Calculated properties

Task: estimate the r2SCAN+rVV10 result for Er₂SiAt₂ (space group P3̄m1).
Answer: energy separation ΔE to the next valence band 0.00 eV

Q: What does r2SCAN+rVV10 give for Rh₂Ac₂I (space group P6̄m2)?
A: The V_zz(Ac) is -0.46 ×10²¹ V/m², the EFG asymmetry parameter η at the Ac site is 0.00, the V_zz(I) is 7.07 ×10²¹ V/m², the EFG asymmetry parameter η at the I site is 0.00, the magnitude of the I quadrupole coupling constant is 118 MHz and the highest ν_NQR(I) is 35.3 MHz.

Q: What does r2SCAN+U+rVV10 give for Mn₂TlLiCl₆ (space group C2/c)?
A: The average spin moment per Mn atom including induced moments is 5 Bohr magnetons.

Q: What does DFT-r2SCAN give for InNiLa (space group C2/m)?
A: The volume-specific absorption cross-section σ_abs/V of a small sphere in H₂O (400–700 nm) is 16 μm²/μm³ and the volume-specific absorption cross-section σ_abs/V of a small sphere in H₂O (700–1350 nm) is 5.4 μm²/μm³.

Q: What does DFT-HSE06 give for Ti₂NaCs₃Cl₉ (space group C2/m)?
A: The largest unsigned sphere-projected magnetic moment among titanium sites is 1.19 Bohr magnetons.

Q: What does r2SCAN+U give for RhCo₃Ca₆O₁₂ (space group P1̄)?
A: The mean atomic volume is 11.6 Å³ per atom.

Q: What does DFT-r2SCAN give for IrMgLa₂O₆ (space group R3̄)?
A: The normalized volume derivative of the magnetic moment, (V/M)(dM/dV) is 0.11 and the bulk modulus is 166 GPa.

Q: What does DFT-r2SCAN give for Rh6Ir2Cu (space group C2/m)?
A: The bare intraband plasma frequency ħω_p is 4.40 eV, the minimum Drude plasma frequency over polarization directions is 4.22 eV, the lowest volume plasmon energy E_p is 8.95 eV, the localised surface plasmon Q factor (−ε_1/ε_2) for 633 nm light is 0.99, the α_s (opaque sample) is 19 % and the fraction of daylight transmitted by a 10-nm-thick film is 10 %.

Q: What does r2SCAN with spin–orbit coupling give for C₁₀H₈Br₂CdN₂ (space group Pban)?
A: The SOC-induced valence-band spin splitting is 0.00 meV, the linear spin-splitting coefficient for holes is 0.00 eV Å, the SOC-induced conduction-band spin splitting is 0.00 meV and the conduction band spin splitting parameter α_c is 0.00 eV Å.

Task: estimate the GW (G₀W₀@r2SCAN) result for Zr₃HfS₈ (space group R3̄m).
Answer: calculated E_g^dir 1.97 eV, QP renormalization factor Z_VBM 0.75, quasiparticle weight at the conduction band minimum 0.77, calculated electronic band gap E_g with SOC included 1.91 eV and calculated spin-orbit-corrected direct band-gap energy 1.94 eV

Q: What does r2SCAN+U+rVV10 give for NaTl3VCl6 (space group R-3m)?
A: The V_zz(V) is -0.187 ×10²¹ V/m², the EFG asymmetry parameter η at the V site is 0.00, the magnitude of the V quadrupole coupling constant is 0.235 MHz, the highest ν_NQR(V) is 0.050 MHz, the V_zz(Cl) is 2.69 ×10²¹ V/m² and the EFG asymmetry parameter η at the Cl site is 0.33.

Q: What does r2SCAN+rVV10 give for K2RuBr4Cl2 (space group C2/m)?
A: The nearest-neighbour bond length d(Ru–Cl) is 2.30 Å, the nearest-neighbour bond length d(Ru–Br) is 2.51 Å and the nearest-neighbour bond length d(K–Cl) is 3.23 Å.

Q: What does DFT-r2SCAN give for Nd2CdGe2 (space group P4/mbm)?
A: The first-neighbor distance r(Ge–Ge) is 2.51 Å, the nearest-neighbour bond length d(Cd–Ge) is 2.99 Å and the nearest-neighbour bond length d(Nd–Ge) is 3.05 Å.

Task: estimate the DFT-r2SCAN result for 4H-SiC (space group P6₃mc).
Answer: single-crystal elastic constant C11 526 GPa, single-crystal elastic constant C12 109 GPa, single-crystal elastic constant C13 51.1 GPa, single-crystal elastic constant C33 575 GPa and single-crystal elastic constant C44 172 GPa
As measured, it has a C11 of 502 GPa (hexagonal (4H, 6H), single crystal, one value given for both 4H and 6H), a C12 of 95 GPa (hexagonal (4H, 6H), single crystal, one value given for both 4H and 6H), a C13 of 56 GPa (hexagonal (4H, 6H), single crystal, one value given for both 4H and 6H), a C33 of 553 GPa (4H, 300 K) and a C44 of 169 GPa (hexagonal (4H, 6H), single crystal, one value given for both 4H and 6H).

Q: What does r2SCAN+rVV10 shifted to the HSE06 gap give for C6H24Cl6N3Sb (space group P-1)?
A: The E_onset (direct absorption, α = 1/μm) is 4.71 eV, the calculated absorption onset energy minus bandgap is 0.11 eV, the E_onset (direct absorption, α = 10/μm) is 4.76 eV, the direct contribution to the absorption coefficient at 589 nm is 0.00 per μm and the ideal solar cell efficiency η (thickness L = 0.5 μm, direct absorption) is 0.0 %.

Task: estimate the DFT-r2SCAN result for Al₅Ni (space group I4/mcm).
Answer: hyperbolic window width 0.00 eV and avg. Im ε_inter for λ from 800 to 2500 nm 58

Q: What does DFT-r2SCAN give for AgNiSb₂ (space group P3̄m1)?
A: The E_f is -0.10 eV/atom.

Q: What does DFT-r2SCAN give for AgMgSr (space group Pnma)?
A: The volume-specific absorption cross-section σ_abs/V of a small sphere in H₂O (400–700 nm) is 33 μm²/μm³ and the volume-specific absorption cross-section σ_abs/V of a small sphere in H₂O (700–1350 nm) is 4.2 μm²/μm³.

Task: estimate the r2SCAN+rVV10 result for K₃As₁₁ (space group Pbcn).
Answer: mean Bader basin volume V_Bader of K 23.0 Å3 and mean Bader basin volume V_Bader of As 31.9 Å3

Task: estimate the r2SCAN+rVV10 shifted to the HSE06 gap result for Ag₃LaSe₃ (space group R3̄).
Answer: refractive index at 589 nm (E ⊥ c) 3.09 and refractive index n_c at 589 nm 3.37

Q: What does DFT-r2SCAN give for Ru₁₂La₂P₇ (space group P6̄)?
A: The Fermi-level density of states is 0.42 per eV per atom.

Q: What does r2SCAN+rVV10 give for BiTl₄Cl₇ (space group C2/m)?
A: The E_f is -1.19 eV/atom.

Task: estimate the r2SCAN+rVV10 result for AmKGeS₄ (space group P2₁).
Answer: nearest-neighbour bond length d(Ge–S) 2.18 Å, nearest-neighbour bond length d(Am–S) 2.83 Å and nearest-neighbour bond length d(K–S) 3.19 Å

Task: estimate the DFT-r2SCAN result for Sc3Cu (space group Immm).
Answer: ρλ figure of merit along the worst transport axis 17.2 ×10⁻¹⁶ Ω m²